{"formula": "α-cristobalite SiO2(101) with 4.9 single silanols per nm²", "case": "C atom (in CHCl2HfO2; bonded to H and 2 O) of the adsorbed product of the step O-HfCl3* + HCOOH → O-HfCl2(O2CH)* + HCl (earlier: HfCl4 binds at O-H and loses Cl as HCl), coverage 0.61 per nm²", "xc": "HSE06 ΔSCF on r2SCAN+rVV10 geometries", "remark": "not checked against measurements; the product may have lower forms; less sure, as electrons probably drifted into a level that the hole pulls down", "C 1s binding energy shift vs. gaseous HCOOH (reference C bonded to H and 2 O) [eV]": -0.51}
{"formula": "bare NiSi(010), in the setting Pnma, whose b is the shortest axis", "case": "C atom (bonded to H and 2 C, and to Si of the surface; one of 3 alike) of intact adsorbed benzene, coverage 0.89 per nm²", "xc": "PBEsol ΔSCF on r2SCAN+rVV10 geometries", "remark": "not checked against measurements; the thin slab distorts; the surface is metastable, as it has a lower form", "core-level C 1s binding-energy shift (relative to C bonded to H and 2 C in gaseous C6H6, after adding the adsorbate-free surface's work function) [eV]": -1.05}
{"formula": "uncovered (110) face of tungsten", "case": "C atom (in C6H15NSi; bonded to H, N and 2 C; one of 2 alike) of reacted SiH3(NiPr2) (split into C6H16NSi (on W) and H (on W)), adsorbate coverage of 0.88 per nm²", "xc": "RPBE ΔSCF on r2SCAN+rVV10 geometries", "remark": "not checked against measurements; other products may be lower", "core-level C 1s binding-energy shift (relative to C bonded to H, N and 2 C in gaseous SiH3(NiPr2), after adding the adsorbate-free surface's work function) [eV]": -0.89}
{"formula": "H:Si₀.₅Ge₀.₅(100)-(2×1) with both atoms of every dimer singly H-terminated", "case": "C atom (in C5H9N2, which has no bond to the surface; bonded to H, C and N; one of 2 alike) of reacted 1,3-dimethylimidazol-2-ylidene (turned into C5H9N2 (with H from the slab, with no bond to the surface)), adsorbate coverage of 0.82 per nm²", "xc": "r2SCAN ΔSCF on r2SCAN+rVV10 geometries", "remark": "not checked against measurements; one random arrangement of the alloy; other products may be lower", "core-level C 1s binding-energy shift (relative to C bonded to H, C and N in gaseous IMe) [eV]": -0.58, "initial-state part of the C 1s shift (relative to C bonded to H, C and N in gaseous IMe) [eV]": 1.29, "final-state (screening) part of the C 1s shift (relative to C bonded to H, C and N in gaseous IMe) [eV]": -1.87}